First-principles data

According to r²SCAN+rVV10, Mg+Hf co-substituted Al0.75Sc0.25N in the zinc blende structure (cation site fractions: Mg 2.08%, Hf 2.08%) (zero pressure, one Al34Sc12HfMgN48 SQS) has an ECN of Hf of 4.0, a mean bond length around Hf of 2.039 Å, an ECN of N of 3.8 and a mean bond length around N of 1.940 Å.